First-principles data

We ran DSH on CsSbF4 (C2) and found that its calculated band gap is 8.02 eV.